Calculated properties

transition-state theory on rev-vdW-DF2//r2SCAN+rVV10 (no better than guessing on published processes) predicts that the initial uptake of RuO4 after the inhibitor (dimethylamino)trimethylsilane (100 Pa; a full layer wherever it stays) on pristine Ru(0001) against a methylated amorphous SiO₂ model of SiOCH bearing 2.8 Si-CH₃ and 1.4 OH groups per nm² (precursor partial pressure 10 Pa) (remark: this method missed its lab check on sticking probabilities; first steps on ideal surfaces, not a film's selectivity; one patch of a glass that a learned potential made; the limits are for a further step that takes 1 s or no time; the slab may have a lower form; this approach missed its lab check on selectivity; uptake on Ru(0001) may be too high; uptake on SiOCH is rough) has a lower estimate of log10 of the relative uptake rate, Ru(0001) vs. SiOCH, at T = 250 °C of 11.5, a lower estimate of log10 of the relative uptake rate, Ru(0001) vs. SiOCH, at T = 350 °C of 10.3, an upper bound of log_10(r_Ru(0001)/r_SiOCH), r = uptake rate, at 250 °C of 12.7 and an upper bound of log_10(r_Ru(0001)/r_SiOCH), r = uptake rate, at 350 °C of 13.3.